We ran r2SCAN+rVV10 on Cd4Te3Se in Pmm2 and found that its mean atomic volume is 33.0 Å^3/atom.
When GaCdON in #29 is calculated with r²SCAN, the mean atomic volume is 13.4 Å^3/atom.